Calculated properties

At the r²SCAN+rVV10 level, Cs2PbAt2Cl2 in I4/mmm shows a distance to the next valence band of 0.41 eV.
At the r²SCAN+rVV10 level, C8H6Cl2O2 in P-1, triclinic shows a distance to the next valence band of 0.01 eV.
At the DFT-r2SCAN level, HNaP in P1, triclinic shows a distance to the next valence band of 0.29 eV.
At the DFT-r2SCAN level, HfOS in P4/nmm shows a distance to the next valence band of 0.00 eV.
At the DFT-r2SCAN level, Ba2NO3P in Pnma, orthorhombic shows a distance to the next valence band of 0.00 eV.
At the r²SCAN+rVV10 level, KLaSeTe in R3m, rhombohedral shows a distance to the next valence band of 0.00 eV.
At the r²SCAN+rVV10 level, CeNa2Pb3Se6 in C2/m, monoclinic shows a distance to the next valence band of 0.24 eV.
According to r²SCAN+rVV10, AsBiCu2Rb4 in Amm2, orthorhombic has a distance to the next valence band of 0.15 eV.
At the DFT-r2SCAN level, CFrNO in Ima2, orthorhombic shows a distance to the next valence band of 0.00 eV.
According to DFT-r2SCAN, O8P2PaRb in P-3, trigonal has a distance to the next valence band of 0.00 eV.
According to DFT-r2SCAN, LiN3Ti2 in Immm, orthorhombic has a distance to the next valence band of 0.02 eV.
According to DFT-r2SCAN, AgBa2LiO4 in P4/mmm, tetragonal has a distance to the next valence band of 0.31 eV.